First-principles data

amorphous indium gallium zinc oxide with an atomic ratio of In:Ga:Zn = 1:2:1, Ga atom (bonded to 5 O; 3.97 Å from the defect) at an O vacancy (charge +2; the missing O was bonded to 2 In and 1 Ga; nearest metals Ga at 2.4 Å, In at 2.4 Å, In at 2.4 Å, Zn at 3.0 Å and In at 3.6 Å) by LAK on r2SCAN geometries (remark: such values missed their lab check; a learned potential made the glass) → ⁷¹Ga QCC (C_Q) -19.6 MHz
amorphous indium gallium zinc oxide with an atomic ratio of In:Ga:Zn = 1:4:1, Ga atom (bonded to 4 O; 3.06 Å from the defect) at an O vacancy (charge +2; the missing O was bonded to 2 In and 1 Ga; nearest metals In at 2.3 Å, Ga at 2.7 Å, In at 2.8 Å, Ga at 3.1 Å and Ga at 3.3 Å) by r2SCAN (remark: such values missed their lab check; a learned potential made the glass) → ⁷¹Ga QCC (C_Q) 15.7 MHz, quadrupolar asymmetry parameter η_Q 0.28
amorphous InGaZnO4 quenched at 3 K/ps, Ga atom (bonded to 4 O and 1 H; to 4 O without the defect; 1.74 Å from the defect) at interstitial H (charge -1; as H on metal; nearest metals Zn at 1.6 Å, Ga at 1.7 Å, Zn at 3.0 Å, Ga at 3.2 Å and In at 3.3 Å) by HSE06 on r2SCAN geometries (remark: such values missed their lab check; a learned potential made the glass; usually not the lowest form at this charge; the sign means little, as η is near 1) → ⁷¹Ga QCC (C_Q) -13.8 MHz
amorphous In-Ga oxide (In:Ga = 3:1), Ga atom (bonded to 4 O; 3.10 Å from the defect) at interstitial H (charge +1; as a hydroxyl; nearest metals In at 2.7 Å, In at 2.7 Å, In at 2.8 Å, Ga at 3.1 Å and In at 3.5 Å) by r2SCAN (remark: such values missed their lab check; a learned potential made the glass) → ⁷¹Ga QCC (C_Q) -9.3 MHz, quadrupolar asymmetry parameter η_Q 0.87
a-Ga2O3, Ga atom (bonded to 5 O; to 4 O without the defect; 2.56 Å from the defect) at interstitial H (charge -1; as a hydroxyl; nearest metals Ga at 2.5 Å, Ga at 2.6 Å, Ga at 3.1 Å, Ga at 3.1 Å and Ga at 3.2 Å) by HSE06 on r2SCAN geometries (remark: such values missed their lab check; a learned potential made the glass; metals trap two of the electrons; includes a lasting rearrangement of the glass) → ⁷¹Ga QCC (C_Q) -17.1 MHz
amorphous In-Ga oxide (In:Ga = 1:1), Ga atom (bonded to 5 O at 1.85 to 2.28 Å), defect-free, quenched sample 6 by HSE06 on r2SCAN geometries (remark: such values missed their lab check; a learned potential made the glass) → ⁷¹Ga QCC (C_Q) 12.6 MHz
amorphous gallium zinc oxide with an atomic Ga:Zn ratio of 2:1, Ga atom (bonded to 4 O; 2.48 Å from the defect) at interstitial H (charge +1; as a hydroxyl; nearest metals Ga at 2.4 Å, Zn at 2.5 Å, Ga at 2.5 Å, Ga at 2.6 Å and Zn at 3.3 Å) by LAK on r2SCAN geometries (remark: such values missed their lab check; a learned potential made the glass; the sign means little, as η is near 1) → ⁷¹Ga QCC (C_Q) -10.8 MHz
amorphous indium gallium zinc oxide with an atomic ratio of In:Ga:Zn = 3:2:1, Ga atom (bonded to 4 O; to 5 O without the defect; 3.70 Å from the defect) at an O vacancy (charge +2; the missing O was bonded to 3 In; nearest metals In at 2.0 Å, In at 2.3 Å, In at 2.4 Å, Ga at 3.1 Å and Ga at 3.4 Å) by LAK on r2SCAN geometries (remark: such values missed their lab check; a learned potential made the glass) → ⁷¹Ga QCC (C_Q) 19.9 MHz
amorphous indium gallium oxide with an atomic In:Ga ratio of 2:1, Ga atom (bonded to 5 O; to 4 O without the defect; 3.54 Å from the defect) at an O vacancy with one H 2.6 Å away (charge -1; as H on metal; the missing O was bonded to 3 In and 1 Ga; the metals nearest to the vacant site are In at 1.7 Å, Ga at 2.2 Å, In at 2.2 Å, Ga at 2.5 Å and Ga at 3.5 Å) by HSE06 on r2SCAN geometries (remark: such values missed their lab check; a learned potential made the glass; metals trap two of the electrons, and in HSE06 such forms are almost never as stable as charge +1) → ⁷¹Ga QCC (C_Q) -18.2 MHz
amorphous In-Ga oxide (In:Ga = 1:2), Ga atom (bonded to 4 O; 3.72 Å from the defect) at an O vacancy (charge 0; the missing O was bonded to 2 In and 1 Ga; nearest metals Ga at 1.4 Å, In at 2.1 Å, In at 2.5 Å, Ga at 2.9 Å and Ga at 3.3 Å) by HSE06 on r2SCAN geometries (remark: such values missed their lab check; a learned potential made the glass) → ⁷¹Ga QCC (C_Q) 10.4 MHz
amorphous indium gallium zinc oxide with an atomic ratio of In:Ga:Zn = 2:3:1, Ga atom (neighbours O at 1.75, 1.78 and 1.83 Å; nearest metal Ga at 3.16 Å; 2.06 Å from the defect) at an O vacancy (charge +2; the missing O was bonded to 2 In and 1 Ga; nearest metals In at 1.7 Å, Ga at 2.1 Å, In at 2.5 Å, Ga at 2.8 Å and Zn at 3.0 Å) by r2SCAN (remark: such values missed their lab check; a learned potential made the glass; includes a lasting rearrangement of the glass) → ⁷¹Ga QCC (C_Q) 63.3 MHz, quadrupolar asymmetry parameter η_Q 0.26
amorphous indium gallium oxide with an atomic In:Ga ratio of 1:5, Ga atom (bonded to 5 O at 1.88 to 1.97 Å), pristine, quenched model 5 by HSE06 on r2SCAN geometries (remark: such values missed their lab check; a learned potential made the glass) → ⁷¹Ga QCC (C_Q) 17.4 MHz
amorphous indium gallium zinc oxide with an atomic ratio of In:Ga:Zn = 5:1:6, Ga atom (bonded to 5 O; to 4 O without the defect; 2.53 Å from the defect) at interstitial H (charge -1; as a hydroxyl; nearest metals Ga at 2.4 Å, In at 2.5 Å, Ga at 2.5 Å, Zn at 2.6 Å and Zn at 2.6 Å) by LAK on r2SCAN geometries (remark: such values missed their lab check; a learned potential made the glass; it may ionize in a larger cell; metals trap two of the electrons, and in HSE06 such forms are almost never as stable as charge +1; includes a lasting rearrangement of the glass) → ⁷¹Ga QCC (C_Q) -18.5 MHz
amorphous gallium zinc oxide with an atomic Ga:Zn ratio of 1:1, Ga atom (bonded to 5 O; to 4 O without the defect; 3.92 Å from the defect) at interstitial H (charge -1; as a hydroxyl; nearest metals Ga at 2.5 Å, Zn at 2.6 Å, Zn at 2.7 Å, Ga at 2.7 Å and Ga at 3.6 Å) by HSE06 on r2SCAN geometries (remark: such values missed their lab check; a learned potential made the glass; metals trap two of the electrons; includes a lasting rearrangement of the glass) → ⁷¹Ga QCC (C_Q) 13.3 MHz
amorphous Ga-Zn oxide (Ga:Zn = 5:1), Ga atom (bonded to 5 O at 1.85 to 2.05 Å), defect-free, quenched sample 6 by HSE06 on r2SCAN geometries (remark: such values missed their lab check; a learned potential made the glass) → ⁷¹Ga QCC (C_Q) -15.0 MHz
amorphous indium gallium zinc oxide with an atomic ratio of In:Ga:Zn = 4:2:3, Ga atom (bonded to 5 O; 3.76 Å from the defect) at an O vacancy holding one H (charge -1; as H on metal; the missing O was bonded to 2 In and 1 Ga; nearest metals In at 1.8 Å, In at 1.8 Å, Ga at 2.1 Å, In at 3.1 Å and Ga at 3.2 Å) by HSE06 on r2SCAN geometries (remark: such values missed their lab check; a learned potential made the glass; it may ionize in a larger cell; metals trap two of the electrons, and in HSE06 such forms are almost never as stable as charge +1) → ⁷¹Ga QCC (C_Q) -18.7 MHz
amorphous indium gallium zinc oxide with an atomic ratio of In:Ga:Zn = 3:1:1, Ga atom (bonded to 4 O; 3.91 Å from the defect) at interstitial H (charge -1; as H on metal; nearest metals In at 1.7 Å, Ga at 2.4 Å, Ga at 2.9 Å, In at 2.9 Å and In at 3.2 Å) by HSE06 on r2SCAN geometries (remark: such values missed their lab check; a learned potential made the glass; usually not the lowest form at this charge) → ⁷¹Ga QCC (C_Q) 20.7 MHz
amorphous In-Ga-Zn oxide (In:Ga:Zn = 1:3:6), Ga atom (bonded to 4 O; 3.59 Å from the defect) at an O vacancy with one H 3.7 Å away (charge -1; as H on metal; the missing O was bonded to 1 Ga and 3 Zn; the metals nearest to the vacant site are Ga at 1.3 Å, Ga at 1.7 Å, Zn at 2.3 Å, Zn at 3.3 Å and Zn at 3.4 Å) by LAK on r2SCAN geometries (remark: such values missed their lab check; a learned potential made the glass; metals trap two of the electrons, and in HSE06 such forms are almost never as stable as charge +1) → ⁷¹Ga QCC (C_Q) 8.6 MHz
amorphous indium gallium zinc oxide with an atomic ratio of In:Ga:Zn = 5:1:3, Ga atom (bonded to 5 O; 2.32 Å from the defect) at interstitial H (charge -1; as a hydroxyl; nearest metals Ga at 2.3 Å, Zn at 2.4 Å, In at 2.7 Å, Zn at 2.8 Å and In at 2.9 Å) by r2SCAN (remark: such values missed their lab check; a learned potential made the glass; it may ionize in a larger cell; metals trap two of the electrons, and in HSE06 such forms are almost never as stable as charge +1; includes a lasting rearrangement of the glass) → ⁷¹Ga QCC (C_Q) -18.4 MHz, quadrupolar asymmetry parameter η_Q 0.35
amorphous indium gallium zinc oxide with an atomic ratio of In:Ga:Zn = 4:1:1, Ga atom (bonded to 4 O; 3.06 Å from the defect) at interstitial H (charge -1; as a hydroxyl; nearest metals In at 2.6 Å, In at 2.6 Å, In at 2.7 Å, Ga at 3.1 Å and In at 3.1 Å) by HSE06 on r2SCAN geometries (remark: such values missed their lab check; a learned potential made the glass; metals trap two of the electrons, and in HSE06 such forms are almost never as stable as charge +1; includes a lasting rearrangement of the glass) → ⁷¹Ga QCC (C_Q) 12.1 MHz
amorphous Ga-Zn oxide (Ga:Zn = 1:5), Ga atom (bonded to 4 O at 1.82 to 1.90 Å), defect-free, quenched sample 7 by r2SCAN (remark: such values missed their lab check; a learned potential made the glass) → ⁷¹Ga QCC (C_Q) 6.8 MHz, quadrupolar asymmetry parameter η_Q 0.71